Calculations on Ca<sub>2</sub>BiAlO<sub>6</sub> (space group R-3) with a calculation of effective masses (r²SCAN on HSE06's structure, without spin-orbit coupling) yield a mean hole effective mass m<sub>h</sub>* of 2.14 m0, an electron DOS mass of 0.64 m0, an effective electron mass m<sub>n</sub>* in the direction of lowest mass of 0.53 m0, an effective electron mass m<sub>n</sub>* in the direction of largest mass of 0.75 m0, an energy separation to the next conduction band at the CBM of 3.85 eV and a valence-band DOS effective mass of 5.11 m0.

With r²SCAN+rVV10, averaged at 300 K, we obtain for InS (space group I4/mmm) a mean hole effective mass m<sub>h</sub>* of 0.28 m0.

With r²SCAN+D4, averaged at 300 K, we obtain for GaSiS (space group R-3m) a mean hole effective mass m<sub>h</sub>* of 0.47 m0.

Calculations on MnGeTe<sub>2</sub> (space group Pm) with r²SCAN+rVV10, averaged at 300 K yield a mean hole effective mass m<sub>h</sub>* of 0.12 m0.

Calculations on LuHS (space group P4/nmm) with r²SCAN+D4, averaged at 300 K yield a mean hole effective mass m<sub>h</sub>* of 0.80 m0.

With r²SCAN+U, averaged at 300 K, we obtain for TlCrO3 (space group Pnma) a mean hole effective mass m<sub>h</sub>* of 3.09 m0.

Calculations on zircon-type LuAsO<sub>4</sub> with a calculation of effective masses (r²SCAN on HSE06's structure, without spin-orbit coupling) yield a mean hole effective mass m<sub>h</sub>* of 3.40 m0, an electron DOS mass of 0.43 m0, an effective electron mass m<sub>n</sub>* in the direction of lowest mass of 0.40 m0, an effective electron mass m<sub>n</sub>* in the direction of largest mass of 0.46 m0, an energy separation to the next conduction band at the CBM of 2.22 eV and a valence-band DOS effective mass of 8.50 m0.

Calculations on SnAsI (space group Pnma) with r²SCAN, averaged at 300 K yield a mean hole effective mass m<sub>h</sub>* of 0.77 m0.

In experiments on SnS (Pnma), the hole mass is 0.95 m_e (orthorhombic, density-of-states). With r²SCAN, averaged at 300 K, we obtain for alpha-SnS (space group Pnma) a mean hole effective mass m<sub>h</sub>* of 0.36 m0.

Calculations on Zn<sub>3</sub>GeP<sub>2</sub>S<sub>2</sub> (space group Pmc2<sub>1</sub>) with a calculation of effective masses (r²SCAN on HSE06's structure, without spin-orbit coupling) yield a mean hole effective mass m<sub>h</sub>* of 0.53 m0, an electron DOS mass of 0.39 m0, an effective electron mass m<sub>n</sub>* in the direction of lowest mass of 0.13 m0, an effective electron mass m<sub>n</sub>* in the direction of largest mass of 0.89 m0, an energy separation to the next conduction band at the CBM of 0.32 eV and a valence-band DOS effective mass of 0.95 m0.

Calculations on AlTeI (space group Pnnm) with r²SCAN+rVV10, averaged at 300 K yield a mean hole effective mass m<sub>h</sub>* of 0.94 m0.

Calculations on SbSCl (space group Pnma) with r²SCAN+rVV10, averaged at 300 K yield a mean hole effective mass m<sub>h</sub>* of 0.83 m0.